Computed values

crystal, symmetry, system, method, remark, result
β-MoSi2, P6222, interstitial Mn, HSE, -, "distance from the Mn atom to its nearest neighbour, Si (charge -1) 2.07 Å; distance from the Mn atom to its nearest neighbour, Si (charge -2) 2.04 Å"
the gas-phase abstraction Ru(MeCp)2 + NH2 → Ru(cyclo[C(CH2)CHCHCHCH])(MeCp) + NH3, -, -, ωB97X-D3(BJ), -, Hirshfeld charge on the Ru in the first product 0.30 e; N-H distance (new bond in the second product) 1.01 Å; N-H Mayer bond order (new bond in the second product) 1.00; Hirshfeld charge on the N in the second product -0.33 e
hydroxylated α-cristobalite SiO₂(101) surface (4.9 ≡Si–OH per nm²) with HF added at 2.5 per nm², -, "one impact of a neutral 25 eV Ar atom, incident along the normal, on a line that passes 1.30 Å from O 1.1 Å below the top and 0.26 Å from Si 2.1 Å below the top, slab at 0 K, at the moment of the greatest force on the projectile", RPBE on r²SCAN geometries, "not checked against measurements; one trajectory, not a mean", potential energy (relative to the slab at rest and the projectile far away) 14.04 eV
hydroxylated monoclinic ZrO₂(-111) surface (4.5 bridging OH/nm²), -, "F atom (bonded to W, and to Zr of the surface; one of 3 alike) of intact adsorbed WF6, coverage 0.75 per nm²", HSE06 ΔSCF on r²SCAN+rVV10 geometries, not checked against measurements; a bond of the surface opens, core-level F 1s binding-energy shift (relative to F bonded to W in gaseous WF6) -3.70 eV
a-In-Zn-O (cation ratio In:Zn = 2:1), -, "Zn atom (bonded to 4 O; 2.97 Å from the defect) at an O vacancy holding two H (charge 0; as two H on metals; the missing O was bonded to 1 In and 2 Zn; nearest metals Zn at 2.0 Å, In at 2.1 Å, Zn at 2.3 Å, In at 3.4 Å and In at 3.4 Å)", HSE06 on r²SCAN geometries, such values missed their lab check; a learned potential made the glass, quadrupole coupling C_Q of ⁶⁷Zn 22.1 MHz
amorphous oxide with a metal composition of In:Ga:Zn = 1:4:1, -, "O atom (bonded to 2 Ga and 2 Zn at 1.89 to 2.20 Å), defect-free, quenched sample 8", HSE06 on r²SCAN geometries, such values missed their lab check; a learned potential made the glass, quadrupole coupling C_Q of ¹⁷O -1.65 MHz
Al on In's site near the interface of amorphous HfO2 on amorphous In3GaZn2O8, -, "0.6 Å into the amorphous In3GaZn2O8 from interface 2, at a site bonded to 6 O, Fermi level at the VBM of amorphous In3GaZn2O8, against fcc Al and tetragonal In", HSE, one site in one model; a hybrid's energy for a metal is a doubtful reference; not checked against measurements, formation energy (charge 0) -3.25 eV
[Rh(C₃H₄N₂)(OH)(H₂O)₄]2+ cation in aqueous media, -, "octahedral, singlet, ligand bound by 1 ring N, protonated at ring N; ligand, in any protonation state: imidazole", ωB97M-V/SMD//B3LYP-D4 with no outer waters, -, Wiberg bond order from Rh to the ligand's ring N 0.51; Wiberg bond order from Rh to hydroxide 0.60; lowest Wiberg bond order from Rh to water 0.24; highest Wiberg bond order from Rh to water 0.34
BH2OC(CF3)(CHC(CF3)(O)) adsorbed on Rh(100), -, -, detailed balance with unit sticking on rev-vdW-DF2, "this method missed its lab check on binding energies; a lower, chelated state may have been missed; some starts fell apart, so it may be short-lived", log10 of the desorption rate constant in s⁻¹ (200 °C) -9.6; log10 of the desorption rate constant in s⁻¹ (300 °C) -4.7; log10 of the desorption rate constant in s⁻¹ (400 °C) -1.3
β-Si3N4(0001) with 6.0 NH2 and 6.0 NH per nm², -, "band of the bend of NH bonded to two Si (mixed with the antisymmetric Si-N stretch of NH bonded to two Si; the higher in wavenumber of 2 such; one mode per cell) at the reacting site before the step N-HfCl(NH2)2* + NH3 → N-Hf(NH2)3* + HCl (earlier: HfCl4 binds at N-H and loses Cl as HCl, then NH3 replaces the grafted group's Cl with NH2, releasing HCl (twice)), 1.5 nm² cell", r²SCAN+rVV10, such values missed their lab check in r2SCAN+rVV10, harmonic wavenumber 1162 cm-1; harmonic wavenumber with D in place of H 997 cm-1
[Ti(C₂O₄)₂(OH)(H₂O)]− in water, -, "distorted octahedral, singlet, ligand bound by 4 carboxyl O; ligand, in any protonation state: oxalate", ωB97M-V/SMD//B3LYP-D4 with no outer waters, -, lowest Wiberg bond order from Ti to the ligand's carboxyl O 0.49; highest Wiberg bond order from Ti to the ligand's carboxyl O 0.62; Wiberg bond order from Ti to hydroxide 1.13; Wiberg bond order from Ti to water 0.36
a bilayer of GaSe-type GaInS2 (S-Ga-In-S from the bottom) on SnS2 sliding from AbC AbbA to AbC BccB stacking, -, "sites lettered from the bottom, anions in capitals, strained to a common lattice", optB86b-vdW, not checked against measurements; this method probably binds layers somewhat too strongly, interlayer binding energy (in AbC AbbA stacking) 19.55 meV/Å²; sliding barrier (out of AbC AbbA stacking) 19.11 meV per unit cell; sliding barrier per area (out of AbC AbbA stacking) 1.615 meV/Å²; sliding barrier (out of AbC BccB stacking) 15.74 meV per unit cell
c-Si, -, "S–S complex (S_{Si}–S_{Si}), in its lowest form at each charge", r²SCAN, -, transition level above valence band (+1/0) 0.69 eV; pressure coefficient of the transition level's height above the valence band (+1/0) -11 meV/GPa; pressure coefficient of the transition level's depth below the conduction band (+1/0) -7 meV/GPa
transformation of SiH(CH₃)₂(OSiH₃) + H₃PO₄ into P(O)(OH)₂(OSiH(CH₃)₂) + SiH₃(OH) with H2O as the solvent, -, "undissociated molecules at 1 mol/L in pure water, no explicit solvent", PBE0-D3(BJ)/SMD//B3LYP-D4, checked against only a few measurements, Gibbs energy of reaction at 25 °C 3.0 kJ/mol
"Ge(111), with one H on each top Ge atom", -, "reaction Ge-H* + TiCl4 → Ge-TiCl3* + HCl (ligand exchange on a hydrogen-ended surface), 1.25 nm² cell", transition-state theory on HSE06-D3(BJ)//r²SCAN+rVV10 with a ωB97M-V cluster correction, not checked against measurements, "log10 of the rate of crossing the barrier in s⁻¹ (from the gas at 1 Torr, per free site, 100 °C) -16.9; log10 of the rate of crossing the barrier in s⁻¹ (from the gas at 1 Torr, per free site, 200 °C) -13.0; log10 of the rate of crossing the barrier in s⁻¹ (from the gas at 1 Torr, per free site, 300 °C) -10.4; log10 of the rate of crossing the barrier in s⁻¹ (from the gas at 1 Torr, per free site, 400 °C) -8.5; log10 of the rate constant of crossing the barrier in s⁻¹ (from the adsorbed state, 100 °C) -11.1; log10 of the rate constant of crossing the barrier in s⁻¹ (from the adsorbed state, 200 °C) -6.1"
a-In-Zn-O (cation ratio In:Zn = 1:1), -, "O atom (bonded to 4 In; 3.55 Å from the defect) at an O vacancy (charge 0; the missing O was bonded to 2 In and 2 Zn; nearest metals In at 1.7 Å, In at 2.0 Å, Zn at 2.1 Å, Zn at 2.5 Å and In at 3.6 Å)", r²SCAN, such values missed their lab check; a learned potential made the glass, quadrupole coupling C_Q of ¹⁷O -3.06 MHz; field-gradient asymmetry η 0.51
cubic diamond (C), -, "H–S complex (Hᵢ–S_{C}), charge 0, Cs symmetry, local vibrational mode: the 3rd highest of 3, a bend or wag of H across its bond to S", HSE06 at r²SCAN's lattice, -, harmonic wavenumber 1832 cm-1
Ta₅N₆, P6₃/mcm, Sb interstitial, r²SCAN, not checked against measurements; the ideal crystal is unstable in this method; it pushes an atom of Ta off its site, solution energy (against bulk Sb) 7.36 eV
COOH adsorbed on the (110) face of molybdenum with an existing adlayer of 2.3 EtCp/nm², -, 1.75 nm² cell, r²SCAN+rVV10//rev-vdW-DF2, the same calculation in rev-vdW-DF2 missed its lab check on clean surfaces, "formation energy (against H2O(g), CH4(g) and H2(g)) 0.88 eV"
monoclinic HfO₂, -, "Ta–C complex (Ta_{Hf}–C_{O}), in its lowest form at each charge", HSE, the supercell may bias an open shell's anisotropy; not checked against measurements, transition level above the valence band top at a hydrostatic volume change of -1.5% (-1/-2) 5.608 eV; transition level above the valence band top at a hydrostatic volume change of +1.5% (-1/-2) 5.470 eV; transition level above the valence band top at -2% biaxial strain in the (001) plane (-1/-2) 5.720 eV; transition level above the valence band top at +2% biaxial strain in the (001) plane (-1/-2) 5.372 eV; transition level above the valence band top at -1% strain under uniaxial stress along [100] (-1/-2) 5.597 eV; transition level above the valence band top at +1% strain under uniaxial stress along [100] (-1/-2) 5.461 eV
polar Pca2₁ phase of Hf₀.₅Zr₀.₅O₂ with 6.25 cat.% Lu and compensating vacancies on 1.56% of O sites, -, "(001) film at +2% biaxial strain, one quasi-random Hf15Zr15Lu2O63 cell, uniform polarization reversal with the polar and spacer layers swapping roles", r²SCAN, not checked against measurements, "switching barrier 10.6 meV per formula unit; energy of the reversed state relative to the start, with the dopants left in place 5.5 meV per formula unit; spontaneous polarization (half the charge switched along c) 39.3 μC/cm²"
V_O near the SiO₂/polar-face 4H-SiC interface (model 3), -, "2.3 Å into the amorphous SiO2 from interface 2, the C face, (000-1), of 4H-SiC against SiO2, at a site bonded to 2 Si, Fermi level at the VBM of 4H-SiC, against O2 molecules", r²SCAN, one site in one model; not checked against measurements, formation energy (charge +2) 6.86 eV; formation energy (charge +1) 6.55 eV; formation energy (charge 0) 5.44 eV
reaction Ir(EtCp)* + H* → Ir* + EtCpH* on Ir(100), -, EtCpH: 1-ethylcyclopentadiene, RPBE//rev-vdW-DF2, this method puts whole depositions too far uphill, reaction energy (each species adsorbed separately) 1.27 eV
clean (10-10) surface of GaN, -, "intact adsorbed Sn(NMe2)4, coverage 1.01 per nm²", r²SCAN on r²SCAN+rVV10 geometries, -, shift of the vacuum level by the adsorbate (relative to the adsorbate-free surface) -0.93 eV